According to r2SCAN, tetragonal lithium aluminum oxide (LiAlO2) (P4_12_12) has a CBM effective mass of 0.48 mₑ. At the PBE level, trigonal Al2InP3 (P3m1) shows a CBM effective mass of 0.35 mₑ. According to PBE, BaPbAl4Te8 (P422) has a CBM effective mass of 0.30 mₑ. According to r2SCAN, ScAlO3 (R-3) has a CBM effective mass of 2.55 mₑ. According to rev-vdW-DF2, trigonal GeBi4Te7 (P-3m1) (+2.4% strain applied along the [11-20] axis) has a CBM effective mass of 0.11 mₑ. In the lab, GeBi4Te7 (P-3m1) shows an electron mass of 0.27 m_e (conductivity mass, strongly degenerate n-type, reflectivity). At the GFN1-xTB (tight binding) level, alpha-Si3N4 (P31c) (+0.8% biaxial strain in the (0001) plane) shows a CBM effective mass of 0.86 mₑ. Experimentally, Si3N4 (amorphous) has an electron mass of 0.5 m_e (film, approximate value). According to PBEsol, cubic TaCaSbO6 (F-43m) has a CBM effective mass of 0.37 mₑ. At the mBJ level, monoclinic ordered PbZr0.5Hf0.5O3 (Cm) (fixed Pb2ZrTiO6 cell) shows a CBM effective mass of 0.40 mₑ. According to r2SCAN, rhombohedral ordered Sc0.8Ga0.2N (R-3m) (fixed Sc4InN5 cell) has a CBM effective mass of 0.37 mₑ. According to SCAN, monoclinic ordered PbS0.125Se0.5Te0.375 (Pm) has a CBM effective mass of 0.15 mₑ. According to r2SCAN+rVV10, orthorhombic ordered MoS0.5Te1.5 (Imm2) (-1% biaxial strain parallel to (010)) has a CBM effective mass of 0.65 mₑ. At the PBE level, monoclinic ordered Ge0.75Si0.25O2 (C2/m) (-1% strain applied along the [001] axis) shows a CBM effective mass of 0.27 mₑ.